First-principles data

Formula & Case & Functional & Remark & a$_{iso}$(¹⁷O) [MHz] & ¹⁷O anisotropic hfi parameter (A∥ − a)/2 [MHz] \\
\hline
ferroelectric orthorhombic HfO$_{2}$ & substitutional tantalum impurity at the hafnium site (Ta$_{\mathrm{Hf}}$), charge -1, spin 1, about C1 symmetry, nucleus: O with 2 Hf at 2.08 Å and 1 Ta at 2.12 Å, 2.12 Å from the atom with the most spin & r2SCAN on HSE06 geometries & the electron may be partly the host's own; in a test radical the isotropic part was over 25% off the all-electron value & 0.23 & 0.92 \\